Computed values

We ran HSE06 on a V_O–2H complex near the interface of SiO2 on the polar Al0.25Ga0.75N faces (1.0 Å deep in a-SiO2 beyond interface no. 1 (metal-polar Al0.25Ga0.75N(0001))) (remark: one site in one model; includes a wider rearrangement of the stack; not checked against measurements) and found that its binding energy (positive if bound) relative to 2 separate atoms of interstitial H 3.8 Å into the amorphous SiO2 (Fermi level at mid-gap of Al0.25Ga0.75N) is -1.02 eV.